Calculated properties

sinoite (Si2N2O) (biaxial ε∥ = -3%, (001) plane) was studied in HSE06@PBE, where its calculated energy gap equals 6.95 eV.
Al8Se5S3 (Cm) was studied in PBE+D3(BJ), where its directionally averaged hole effective mass (harmonic mean) equals 0.515 m_0.